Relaxed structures from a DFT study of an adlayer of CH3 on Al-terminated D023-ZrAl3(110)

They can include metastable forms and reference structures, such as a clean host or a free molecule. Learned potentials proposed many of the starting structures, and made any amorphous part.

A slab (Al66C14H42Zr18), relaxed in rev-vdW-DF2 with the first 48 atoms held:
140
Lattice="12.1265 0 0 -0.2084 12.1247 0 0 0 25" pbc="T T F"
Al 6.063 0 6
Al 0.993 1.01 6
Al 8.05 2.021 6
Al 2.979 3.031 6
Al 10.036 4.042 6
Al 4.966 5.052 6
Al -0.104 6.062 6
Al 6.952 7.073 6
Al 1.882 8.083 6
Al 8.938 9.094 6
Al 3.869 10.104 6
Al 10.925 11.114 6
Al 3.529 0.505 7.417
Zr 10.662 1.439 7.417
Zr 5.437 2.602 7.417
Al 0.444 3.537 7.417
Al 7.502 4.546 7.417
Zr 2.508 5.481 7.417
Zr 9.41 6.644 7.417
Al 4.416 7.579 7.417
Al 11.474 8.588 7.417
Zr 6.481 9.523 7.417
Zr 1.256 10.685 7.417
Al 8.389 11.62 7.417
Al 6.063 0 8.834
Al 0.993 1.01 8.834
Al 8.05 2.021 8.834
Al 2.979 3.031 8.834
Al 10.036 4.042 8.834
Al 4.966 5.052 8.834
Al -0.104 6.062 8.834
Al 6.952 7.073 8.834
Al 1.882 8.083 8.834
Al 8.938 9.094 8.834
Al 3.869 10.104 8.834
Al 10.925 11.114 8.834
Zr 3.451 0.581 10.25
Al 10.584 1.516 10.25
Al 5.515 2.525 10.25
Zr 0.522 3.46 10.25
Zr 7.423 4.623 10.25
Al 2.43 5.558 10.25
Al 9.488 6.567 10.25
Zr 4.495 7.502 10.25
Zr 11.396 8.665 10.25
Al 6.403 9.599 10.25
Al 1.334 10.608 10.25
Zr 8.467 11.543 10.25
Al 8.049 2.032 11.631
Al 10.048 4.043 11.647
Al 4.966 5.05 11.622
Al 12.016 6.058 11.637
Al 1.889 8.083 11.631
Al 3.871 10.115 11.649
Al 5.854 12.117 11.643
Al 0.988 1.003 11.715
Al 2.954 3.012 11.698
Al 8.91 9.066 11.699
Al 6.918 7.033 11.78
Al 10.884 11.074 11.77
Zr 2.533 5.468 12.942
Zr 5.403 2.627 12.964
Zr 10.652 1.414 13.1
Al 7.496 4.487 13.13
Zr 9.37 6.623 13.135
Al 4.369 7.563 13.126
Zr 6.454 9.475 13.131
Zr 1.233 10.665 13.085
Al 11.504 8.452 13.182
Al 8.266 11.639 13.201
Al 3.478 0.596 13.35
Al 0.551 3.475 13.36
Al 7.913 2.137 14.422
Al 10.167 3.984 14.442
Al 5.022 5.07 14.385
Al 2.03 7.938 14.421
Al 3.793 10.241 14.443
Al 6.053 0.065 14.491
Al -0.013 6.043 14.488
Al 9.052 9.24 14.491
Al 10.934 11.138 14.544
Al 1.147 1.084 14.655
Al 6.895 6.989 14.74
Al 3.064 3.188 14.779
H 10.24 1.568 15.359
H 9.696 6.497 15.409
H 6.254 9.745 15.405
H 1.306 10.126 15.363
C 0.224 10.197 15.617
C 10.384 0.507 15.667
C 8.621 6.501 15.697
C 6.288 8.67 15.693
H -0.124 9.18 15.828
H 9.399 0.166 16.006
H 8.431 5.503 16.108
H 5.288 8.438 16.073
C 7.635 2.708 16.34
C 5.665 5.784 16.257
C 10.54 3.754 16.425
C 2.556 7.763 16.361
C 3.565 10.676 16.412
H 11.052 0.585 16.535
H 6.553 2.613 16.523
H 7.904 3.764 16.472
C 11.968 6.428 16.474
H 8.599 7.211 16.537
H 3.595 8.075 16.517
C 9.402 9.541 16.482
H 3.689 11.76 16.54
C 6.292 12.029 16.464
H 7.561 0.124 16.642
H 11.63 3.814 16.567
H 5.725 4.735 16.593
H 4.728 6.233 16.611
H 2.481 6.693 16.604
H 6.969 8.672 16.557
H 0.223 10.759 16.56
C 1.237 1.083 16.664
C 2.978 3.606 16.745
H 0.09 7.472 16.697
H 10.21 2.781 16.802
H 6.467 6.267 16.834
H 2.56 10.419 16.766
H 10.023 10.402 16.759
H 3.359 4.624 16.908
H 10.97 6.237 16.879
H 9.905 8.659 16.906
H 6.093 11.03 16.866
H 2.284 1.181 16.977
H 0.55 5.797 17.032
H 8.449 9.701 17.008
H 5.91 0.619 17.056
H 0.682 1.944 17.063
H 8.166 2.129 17.106
H 1.957 3.579 17.146
H 10.077 4.514 17.064
H 1.939 8.32 17.078
H 4.28 10.173 17.076
H 0.85 0.186 17.16
H 3.598 2.921 17.348

A slab (Al66C15H45Zr18), relaxed in rev-vdW-DF2 with the first 48 atoms held:
144
Lattice="12.1265 0 0 -0.2084 12.1247 0 0 0 25" pbc="T T F"
Al 6.063 0 6
Al 0.993 1.01 6
Al 8.05 2.021 6
Al 2.979 3.031 6
Al 10.036 4.042 6
Al 4.966 5.052 6
Al -0.104 6.062 6
Al 6.952 7.073 6
Al 1.882 8.083 6
Al 8.938 9.094 6
Al 3.869 10.104 6
Al 10.925 11.114 6
Al 3.529 0.505 7.417
Zr 10.662 1.439 7.417
Zr 5.437 2.602 7.417
Al 0.444 3.537 7.417
Al 7.502 4.546 7.417
Zr 2.508 5.481 7.417
Zr 9.41 6.644 7.417
Al 4.416 7.579 7.417
Al 11.474 8.588 7.417
Zr 6.481 9.523 7.417
Zr 1.256 10.685 7.417
Al 8.389 11.62 7.417
Al 6.063 0 8.834
Al 0.993 1.01 8.834
Al 8.05 2.021 8.834
Al 2.979 3.031 8.834
Al 10.036 4.042 8.834
Al 4.966 5.052 8.834
Al -0.104 6.062 8.834
Al 6.952 7.073 8.834
Al 1.882 8.083 8.834
Al 8.938 9.094 8.834
Al 3.869 10.104 8.834
Al 10.925 11.114 8.834
Zr 3.451 0.581 10.25
Al 10.584 1.516 10.25
Al 5.515 2.525 10.25
Zr 0.522 3.46 10.25
Zr 7.423 4.623 10.25
Al 2.43 5.558 10.25
Al 9.488 6.567 10.25
Zr 4.495 7.502 10.25
Zr 11.396 8.665 10.25
Al 6.403 9.599 10.25
Al 1.334 10.608 10.25
Zr 8.467 11.543 10.25
Al 6.073 0.002 11.636
Al 8.051 2.031 11.636
Al 10.045 4.043 11.636
Al -0.103 6.072 11.636
Al 1.892 8.085 11.636
Al 3.87 10.114 11.636
Al 0.986 1.004 11.682
Al 2.959 3.011 11.739
Al 4.959 5.045 11.682
Al 6.932 7.053 11.738
Al 8.932 9.087 11.681
Al 10.904 11.094 11.738
Zr 10.651 1.423 13.088
Zr 5.42 2.592 13.088
Zr 2.497 5.465 13.088
Zr 9.393 6.633 13.088
Zr 6.47 9.507 13.088
Zr 1.239 10.675 13.088
Al 3.509 0.468 13.171
Al 0.405 3.519 13.169
Al 7.482 4.51 13.171
Al 4.378 7.56 13.169
Al 11.454 8.551 13.171
Al 8.351 11.602 13.169
Al 8 2.154 14.446
Al 10.167 3.997 14.445
Al 11.973 6.196 14.446
Al 2.013 8.039 14.445
Al 3.819 10.237 14.447
Al 5.986 12.08 14.445
Al 1.116 1.138 14.51
Al 3 3.052 14.514
Al 5.088 5.18 14.51
Al 6.973 7.093 14.514
Al 9.061 9.221 14.51
Al 10.945 11.135 14.514
H 10.253 1.563 15.37
H 5.571 2.206 15.373
H 2.098 5.605 15.37
H 9.543 6.247 15.373
H 6.073 9.647 15.37
H 1.39 10.289 15.373
C 10.427 0.501 15.657
C 4.505 2.358 15.659
C 2.273 4.543 15.657
C 8.478 6.399 15.659
C 6.246 8.584 15.656
C 0.325 10.441 15.659
H 9.46 0.139 16.023
H 4.164 1.384 16.029
H 1.306 4.179 16.023
H 8.136 5.426 16.03
H 5.279 8.222 16.023
H -0.017 9.467 16.03
C 7.855 2.598 16.421
C 10.617 3.853 16.42
C 11.827 6.64 16.421
C 2.464 7.894 16.419
C 3.674 10.681 16.422
C 6.436 11.936 16.42
H 11.119 0.558 16.508
C 1.409 1.424 16.505
H 4.551 3.053 16.509
H 2.965 4.6 16.508
C 5.381 5.466 16.505
H 8.524 7.095 16.509
H 6.938 8.641 16.508
C 9.354 9.507 16.505
H 0.37 11.136 16.509
H 7.707 0.033 16.58
H 8.052 3.665 16.583
H 11.678 4.077 16.58
H -0.102 7.706 16.583
H 3.525 8.116 16.58
H 3.873 11.747 16.584
H 2.146 2.19 16.779
H 6.846 2.398 16.796
H 10.444 2.837 16.789
H 6.118 6.232 16.779
H 10.819 6.439 16.796
H 2.288 6.879 16.789
H 10.091 10.274 16.779
H 2.664 10.482 16.796
H 6.261 10.92 16.79
H 1.763 0.492 16.971
H 0.468 1.733 16.985
H 5.736 4.534 16.971
H 4.44 5.774 16.986
H 9.709 8.576 16.971
H 8.413 9.815 16.986
H 6.067 0.491 17.059
H 8.55 2.033 17.056
H 10.038 4.532 17.059
H 0.396 6.075 17.056
H 1.886 8.574 17.059
H 4.368 10.115 17.056

A slab (Al66C15H45Zr18), relaxed in rev-vdW-DF2 with the first 48 atoms held:
144
Lattice="12.1265 0 0 -0.2084 12.1247 0 0 0 25" pbc="T T F"
Al 6.063 0 6
Al 0.993 1.01 6
Al 8.05 2.021 6
Al 2.979 3.031 6
Al 10.036 4.042 6
Al 4.966 5.052 6
Al -0.104 6.062 6
Al 6.952 7.073 6
Al 1.882 8.083 6
Al 8.938 9.094 6
Al 3.869 10.104 6
Al 10.925 11.114 6
Al 3.529 0.505 7.417
Zr 10.662 1.439 7.417
Zr 5.437 2.602 7.417
Al 0.444 3.537 7.417
Al 7.502 4.546 7.417
Zr 2.508 5.481 7.417
Zr 9.41 6.644 7.417
Al 4.416 7.579 7.417
Al 11.474 8.588 7.417
Zr 6.481 9.523 7.417
Zr 1.256 10.685 7.417
Al 8.389 11.62 7.417
Al 6.063 0 8.834
Al 0.993 1.01 8.834
Al 8.05 2.021 8.834
Al 2.979 3.031 8.834
Al 10.036 4.042 8.834
Al 4.966 5.052 8.834
Al -0.104 6.062 8.834
Al 6.952 7.073 8.834
Al 1.882 8.083 8.834
Al 8.938 9.094 8.834
Al 3.869 10.104 8.834
Al 10.925 11.114 8.834
Zr 3.451 0.581 10.25
Al 10.584 1.516 10.25
Al 5.515 2.525 10.25
Zr 0.522 3.46 10.25
Zr 7.423 4.623 10.25
Al 2.43 5.558 10.25
Al 9.488 6.567 10.25
Zr 4.495 7.502 10.25
Zr 11.396 8.665 10.25
Al 6.403 9.599 10.25
Al 1.334 10.608 10.25
Zr 8.467 11.543 10.25
Al 8.049 2.011 11.636
Al 10.027 4.041 11.637
Al 12.021 6.054 11.636
Al 1.873 8.081 11.635
Al 3.866 10.094 11.635
Al 5.845 12.123 11.635
Al 1.014 1.031 11.738
Al 2.986 3.038 11.682
Al 4.986 5.073 11.738
Al 6.958 7.08 11.681
Al 8.959 9.114 11.738
Al 10.931 11.121 11.682
Zr 10.68 1.451 13.086
Zr 5.449 2.619 13.086
Zr 2.525 5.489 13.089
Zr 9.419 6.662 13.088
Zr 6.496 9.533 13.087
Zr 1.264 10.701 13.088
Al 3.566 0.522 13.171
Al 0.463 3.575 13.167
Al 7.54 4.566 13.166
Al 4.434 7.616 13.172
Al 11.512 8.607 13.17
Al 8.407 11.658 13.169
Al 5.934 0.046 14.443
Al 8.103 1.886 14.445
Al 9.898 4.092 14.446
Al -0.055 5.927 14.445
Al 1.752 8.125 14.444
Al 3.912 9.977 14.442
Al 0.974 0.984 14.515
Al 2.86 2.899 14.511
Al 4.944 5.028 14.515
Al 6.83 6.943 14.511
Al 8.912 9.076 14.514
Al 10.792 10.995 14.512
H 10.542 1.866 15.373
H 5.847 2.471 15.369
H 2.378 5.879 15.382
H 9.832 6.534 15.378
H 6.329 9.906 15.372
H 1.637 10.543 15.377
C 5.682 3.535 15.649
C 11.609 1.712 15.653
C 3.442 5.717 15.666
C 9.657 7.597 15.658
C 7.395 9.755 15.656
C 1.464 11.605 15.661
H 11.962 2.687 16.007
H 6.652 3.896 16.01
H 3.792 6.686 16.041
H 10.624 7.968 16.017
H 7.732 10.727 16.033
H 2.428 11.961 16.042
C 5.479 0.193 16.416
C 8.257 1.432 16.417
C 9.445 4.232 16.42
C 0.084 5.487 16.422
C 1.311 8.258 16.422
C 4.059 9.535 16.418
H 11.567 1.029 16.512
C 2.562 2.619 16.506
H 4.994 3.484 16.505
H 3.395 5.016 16.51
C 6.532 6.664 16.506
H 8.971 7.543 16.514
H 7.352 9.054 16.501
C 10.527 10.686 16.507
H 0.76 11.548 16.503
H 8.06 0.364 16.573
H 8.384 4.01 16.581
H 11.999 4.424 16.589
H 0.251 8.033 16.586
H 3.861 8.468 16.577
H 4.204 12.111 16.569
H 5.666 1.205 16.791
H 9.268 1.628 16.789
H 1.868 1.814 16.782
H 9.619 5.247 16.792
H 1.095 5.676 16.799
H 5.848 5.851 16.783
H 1.488 9.27 16.801
H 5.066 9.736 16.797
H 9.699 10.02 16.784
H 11.434 10.239 16.939
H 3.513 2.369 17.001
H 2.152 3.536 16.955
H 7.484 6.427 17.003
H 6.109 7.577 16.952
H 10.317 11.639 17.016
H 7.564 1.992 17.058
H 10.024 3.551 17.058
H 11.52 6.06 17.053
H 1.893 7.573 17.051
H 3.361 10.097 17.052
H 5.837 11.629 17.056

A slab (Al66C15H45Zr18), relaxed in rev-vdW-DF2 with the first 48 atoms held:
144
Lattice="12.1265 0 0 -0.2084 12.1247 0 0 0 25" pbc="T T F"
Al 6.063 0 6
Al 0.993 1.01 6
Al 8.05 2.021 6
Al 2.979 3.031 6
Al 10.036 4.042 6
Al 4.966 5.052 6
Al -0.104 6.062 6
Al 6.952 7.073 6
Al 1.882 8.083 6
Al 8.938 9.094 6
Al 3.869 10.104 6
Al 10.925 11.114 6
Al 3.529 0.505 7.417
Zr 10.662 1.439 7.417
Zr 5.437 2.602 7.417
Al 0.444 3.537 7.417
Al 7.502 4.546 7.417
Zr 2.508 5.481 7.417
Zr 9.41 6.644 7.417
Al 4.416 7.579 7.417
Al 11.474 8.588 7.417
Zr 6.481 9.523 7.417
Zr 1.256 10.685 7.417
Al 8.389 11.62 7.417
Al 6.063 0 8.834
Al 0.993 1.01 8.834
Al 8.05 2.021 8.834
Al 2.979 3.031 8.834
Al 10.036 4.042 8.834
Al 4.966 5.052 8.834
Al -0.104 6.062 8.834
Al 6.952 7.073 8.834
Al 1.882 8.083 8.834
Al 8.938 9.094 8.834
Al 3.869 10.104 8.834
Al 10.925 11.114 8.834
Zr 3.451 0.581 10.25
Al 10.584 1.516 10.25
Al 5.515 2.525 10.25
Zr 0.522 3.46 10.25
Zr 7.423 4.623 10.25
Al 2.43 5.558 10.25
Al 9.488 6.567 10.25
Zr 4.495 7.502 10.25
Zr 11.396 8.665 10.25
Al 6.403 9.599 10.25
Al 1.334 10.608 10.25
Zr 8.467 11.543 10.25
Al 6.084 0.01 11.622
Al 0.957 1 11.642
Al 8.064 2.046 11.633
Al 10.046 4.04 11.63
Al -0.099 6.074 11.642
Al 1.884 8.07 11.642
Al 3.872 10.109 11.626
Al 4.939 5.033 11.698
Al 6.925 7.049 11.746
Al 8.922 9.097 11.679
Al 10.887 11.077 11.739
Al 2.934 2.985 11.784
Zr 1.246 10.697 12.963
Al 3.591 0.417 13.101
Zr 10.681 1.344 13.137
Zr 5.388 2.598 13.124
Al 0.364 3.503 13.148
Zr 2.476 5.437 13.127
Zr 9.402 6.676 13.083
Zr 6.46 9.516 13.075
Al 7.489 4.507 13.195
Al 4.293 7.603 13.178
Al 8.278 11.677 13.163
Al 11.443 8.672 13.306
Al 1.252 0.958 14.384
Al 10.123 3.992 14.425
Al 11.961 6.202 14.424
Al 3.73 10.229 14.426
Al 8.016 2.117 14.458
Al 5.08 5.233 14.511
Al 6.968 7.095 14.495
Al 1.904 8.158 14.505
Al 9.06 9.37 14.525
Al 5.917 12.085 14.458
Al 2.937 2.977 14.726
H 10.354 1.526 15.284
H 6.017 9.646 15.348
Al 11.643 11.035 15.252
H 5.695 2.467 15.404
H 2.208 5.696 15.381
H 9.549 6.302 15.35
C 6.113 8.562 15.581
C 10.671 0.545 15.723
C 4.626 2.474 15.705
C 2.28 4.627 15.683
C 8.491 6.48 15.652
H 5.113 8.214 15.854
H 9.737 0.143 16.136
H 4.434 1.477 16.118
H 1.288 4.367 16.068
H 8.149 5.518 16.053
C 1.696 1.737 16.281
C 7.908 2.53 16.445
C 10.617 3.903 16.391
C 11.798 6.709 16.381
C 3.59 10.764 16.364
C 6.43 11.888 16.409
H 4.615 3.187 16.542
H 11.673 4.162 16.541
H 2.967 4.661 16.541
C 5.431 5.48 16.507
H 8.566 7.197 16.479
H 11.95 7.792 16.461
C 2.426 7.951 16.458
H 6.73 8.547 16.489
C 9.16 9.525 16.522
H 3.799 11.832 16.506
H 7.51 12.058 16.515
H 11.272 0.879 16.584
H 0.717 2.141 16.577
H 8.089 3.6 16.61
H 3.488 8.178 16.605
H 2.54 10.594 16.624
H 1.832 0.731 16.71
H 2.439 2.34 16.822
H 10.47 2.889 16.774
H 6.012 6.372 16.777
H 10.797 6.493 16.767
H 2.26 6.938 16.839
H 6.225 10.877 16.777
H 6.925 2.296 16.867
H 5.997 4.619 16.894
H 9.9 8.831 16.941
H 9.419 10.531 16.864
H 8.648 1.974 17.036
H 10.028 4.578 17.025
H 0.39 6.217 17.048
H 8.187 9.312 16.983
H 6.122 0.458 17.084
H 4.492 5.571 17.073
H 1.86 8.638 17.098
H 4.213 10.203 17.072
C -0.095 10.553 17.165
H -0.017 9.482 17.391
H 0.858 11.015 17.467
H 11.254 10.97 17.823

A slab (Al66C16H48Zr18), relaxed in rev-vdW-DF2 with the first 48 atoms held:
148
Lattice="12.1265 0 0 -0.2084 12.1247 0 0 0 25" pbc="T T F"
Al 6.063 0 6
Al 0.993 1.01 6
Al 8.05 2.021 6
Al 2.979 3.031 6
Al 10.036 4.042 6
Al 4.966 5.052 6
Al -0.104 6.062 6
Al 6.952 7.073 6
Al 1.882 8.083 6
Al 8.938 9.094 6
Al 3.869 10.104 6
Al 10.925 11.114 6
Al 3.529 0.505 7.417
Zr 10.662 1.439 7.417
Zr 5.437 2.602 7.417
Al 0.444 3.537 7.417
Al 7.502 4.546 7.417
Zr 2.508 5.481 7.417
Zr 9.41 6.644 7.417
Al 4.416 7.579 7.417
Al 11.474 8.588 7.417
Zr 6.481 9.523 7.417
Zr 1.256 10.685 7.417
Al 8.389 11.62 7.417
Al 6.063 0 8.834
Al 0.993 1.01 8.834
Al 8.05 2.021 8.834
Al 2.979 3.031 8.834
Al 10.036 4.042 8.834
Al 4.966 5.052 8.834
Al -0.104 6.062 8.834
Al 6.952 7.073 8.834
Al 1.882 8.083 8.834
Al 8.938 9.094 8.834
Al 3.869 10.104 8.834
Al 10.925 11.114 8.834
Zr 3.451 0.581 10.25
Al 10.584 1.516 10.25
Al 5.515 2.525 10.25
Zr 0.522 3.46 10.25
Zr 7.423 4.623 10.25
Al 2.43 5.558 10.25
Al 9.488 6.567 10.25
Zr 4.495 7.502 10.25
Zr 11.396 8.665 10.25
Al 6.403 9.599 10.25
Al 1.334 10.608 10.25
Zr 8.467 11.543 10.25
Al 8.053 2.017 11.63
Al 10.057 4.017 11.633
Al -0.099 6.054 11.613
Al 1.866 8.093 11.605
Al 3.877 10.134 11.6
Al 5.861 12.123 11.643
Al 0.982 1 11.712
Al 2.99 3.031 11.724
Al 8.94 9.088 11.735
Al 4.977 5.077 11.797
Al 6.942 7.068 11.777
Al 10.897 11.073 11.782
Zr 2.465 5.5 13.045
Zr 9.437 6.578 12.976
Al 3.551 0.421 13.131
Zr 10.632 1.391 13.111
Zr 5.464 2.597 13.124
Al 4.274 7.751 13.105
Al 11.54 8.47 13.122
Zr 6.501 9.542 13.071
Zr 1.216 10.684 13.145
Al 8.331 11.636 13.119
Al 0.391 3.534 13.178
Al 7.572 4.494 13.154
Al 2.944 3.115 14.423
Al 1.042 1.256 14.528
Al 8.005 2.11 14.466
Al 10.16 4.044 14.508
Al 11.95 6.161 14.456
Al 1.98 8.048 14.477
Al 3.897 10.197 14.463
Al 6.043 12.052 14.495
Al 8.948 8.853 14.567
Al 10.908 10.899 14.736
H 6.225 7.16 14.875
H 4.985 6.063 15.085
H 2.703 5.829 15.243
H 6.124 9.198 15.296
H 10.328 1.472 15.363
H 5.318 1.891 15.371
H 1.655 10.912 15.403
C 4.215 2.018 15.521
Al 6.028 4.287 15.52
C 2.692 4.758 15.55
Al 8.186 6.298 15.452
C 5.949 6.347 15.569
C 7.202 9.186 15.593
C 10.369 0.399 15.664
H 3.817 1.007 15.655
C 0.603 10.671 15.665
H 9.348 0.131 15.952
H 1.767 4.658 16.137
H 0.632 9.661 16.088
H 7.379 10.131 16.102
H 3.528 4.71 16.261
C 9.947 9.649 16.307
C 8.068 2.589 16.447
C 10.845 3.801 16.408
H 11.922 4.017 16.41
C 11.821 6.655 16.406
C 2.473 7.825 16.441
H 7.209 8.416 16.383
C 1.323 1.517 16.527
H 4.128 2.534 16.487
H 3.565 7.924 16.53
C 3.781 10.505 16.468
H 0.412 11.365 16.496
C 6.362 12.087 16.514
H 10.973 0.433 16.585
H 5.707 6.75 16.561
H -0.086 7.72 16.558
H 9.726 8.601 16.581
H 8.294 3.648 16.654
H 10.78 6.485 16.694
H 3.988 11.551 16.721
H 7.631 0.122 16.754
H 1.667 2.534 16.77
H 10.731 2.768 16.753
H 2.198 6.835 16.813
H 10.943 9.759 16.753
H 2.071 0.815 16.924
H 2.798 10.262 16.875
H 9.254 10.288 16.865
H 6.002 0.749 17.028
H 8.862 2.027 16.956
H 7.142 2.339 16.968
H 4.514 9.885 17.007
H 6.067 11.142 16.977
H 0.392 1.383 17.096
H 0.325 6.082 17.098
H 2.015 8.549 17.125
H 10.376 4.452 17.154
C 5.598 4.141 17.48
C 8.399 6.359 17.454
H 4.764 4.804 17.763
H 9.209 7.022 17.792
H 5.392 3.146 17.896
H 8.613 5.373 17.893
H 7.469 6.718 17.922
H 6.486 4.527 18.003

A slab (Al66C16H48Zr18), relaxed in rev-vdW-DF2 with the first 48 atoms held:
148
Lattice="12.1265 0 0 -0.2084 12.1247 0 0 0 25" pbc="T T F"
Al 6.063 0 6
Al 0.993 1.01 6
Al 8.05 2.021 6
Al 2.979 3.031 6
Al 10.036 4.042 6
Al 4.966 5.052 6
Al -0.104 6.062 6
Al 6.952 7.073 6
Al 1.882 8.083 6
Al 8.938 9.094 6
Al 3.869 10.104 6
Al 10.925 11.114 6
Al 3.529 0.505 7.417
Zr 10.662 1.439 7.417
Zr 5.437 2.602 7.417
Al 0.444 3.537 7.417
Al 7.502 4.546 7.417
Zr 2.508 5.481 7.417
Zr 9.41 6.644 7.417
Al 4.416 7.579 7.417
Al 11.474 8.588 7.417
Zr 6.481 9.523 7.417
Zr 1.256 10.685 7.417
Al 8.389 11.62 7.417
Al 6.063 0 8.834
Al 0.993 1.01 8.834
Al 8.05 2.021 8.834
Al 2.979 3.031 8.834
Al 10.036 4.042 8.834
Al 4.966 5.052 8.834
Al -0.104 6.062 8.834
Al 6.952 7.073 8.834
Al 1.882 8.083 8.834
Al 8.938 9.094 8.834
Al 3.869 10.104 8.834
Al 10.925 11.114 8.834
Zr 3.451 0.581 10.25
Al 10.584 1.516 10.25
Al 5.515 2.525 10.25
Zr 0.522 3.46 10.25
Zr 7.423 4.623 10.25
Al 2.43 5.558 10.25
Al 9.488 6.567 10.25
Zr 4.495 7.502 10.25
Zr 11.396 8.665 10.25
Al 6.403 9.599 10.25
Al 1.334 10.608 10.25
Zr 8.467 11.543 10.25
Al 6.069 -0.001 11.643
Al 8.052 2.017 11.629
Al 10.057 4.017 11.633
Al -0.1 6.054 11.613
Al 1.866 8.093 11.605
Al 3.877 10.134 11.6
Al 0.982 1 11.712
Al 2.99 3.031 11.723
Al 8.94 9.088 11.735
Al 4.976 5.077 11.798
Al 6.941 7.068 11.777
Al 10.896 11.073 11.781
Zr 2.465 5.5 13.045
Zr 9.436 6.578 12.976
Al 3.551 0.42 13.131
Zr 10.631 1.391 13.111
Zr 5.464 2.597 13.124
Al 4.275 7.75 13.106
Al 11.539 8.47 13.122
Zr 6.5 9.542 13.071
Zr 1.215 10.684 13.145
Al 8.331 11.635 13.119
Al 0.39 3.534 13.178
Al 7.57 4.495 13.153
Al 2.942 3.114 14.422
Al 1.042 1.255 14.528
Al 8.003 2.111 14.466
Al 10.159 4.044 14.507
Al 11.949 6.161 14.456
Al 1.979 8.047 14.477
Al 3.896 10.197 14.463
Al 6.043 12.052 14.495
Al 8.947 8.853 14.567
Al 10.907 10.901 14.735
H 6.226 7.152 14.876
H 4.987 6.054 15.088
H 2.711 5.829 15.243
H 6.12 9.188 15.294
H 10.327 1.473 15.362
H 5.316 1.89 15.37
H 1.653 10.906 15.403
C 4.214 2.017 15.521
Al 6.035 4.28 15.526
C 2.692 4.758 15.549
Al 8.188 6.297 15.453
C 5.951 6.34 15.571
C 7.198 9.183 15.592
C 10.369 0.401 15.664
H 3.815 1.007 15.655
C 0.601 10.669 15.665
H 9.348 0.132 15.953
H 1.767 4.662 16.135
H 0.626 9.659 16.089
H 7.369 10.129 16.1
H 3.528 4.704 16.261
C 9.942 9.653 16.308
C 8.069 2.591 16.448
C 10.845 3.801 16.406
H 11.922 4.017 16.407
C 11.818 6.656 16.406
C 2.471 7.823 16.441
H 7.209 8.414 16.382
C 1.324 1.517 16.526
H 4.126 2.534 16.487
H 3.562 7.922 16.532
C 3.78 10.503 16.468
H 0.413 11.365 16.496
C 6.361 12.087 16.515
H 10.973 0.435 16.584
H 5.708 6.744 16.563
H -0.092 7.721 16.558
H 9.727 8.604 16.583
H 8.294 3.649 16.659
H 10.777 6.484 16.694
H 3.986 11.549 16.721
H 7.63 0.122 16.755
H 1.668 2.534 16.77
H 10.732 2.768 16.751
H 2.195 6.833 16.812
H 10.935 9.772 16.756
H 2.071 0.814 16.924
H 2.797 10.259 16.875
H 9.243 10.289 16.862
H 6.002 0.75 17.028
H 8.866 2.028 16.951
H 7.146 2.337 16.973
H 4.513 9.884 17.007
H 6.065 11.143 16.978
H 0.393 1.384 17.096
H 0.321 6.084 17.1
H 2.012 8.548 17.125
H 10.377 4.452 17.154
C 5.599 4.134 17.484
C 8.4 6.36 17.456
H 4.762 4.795 17.765
H 9.207 7.026 17.794
H 5.394 3.138 17.899
H 8.618 5.374 17.895
H 7.468 6.714 17.924
H 6.485 4.522 18.01
